First-principles data

Within PBEsol, hexagonal Cr2MoN3 (space group P-62c, no. 190) (remark: doubtful: it includes the strain energy of another functional's geometry) is found to have an energy per atom referenced to the P-62m-ordered phase with 50% unlike pairs of 4.019 meV/atom.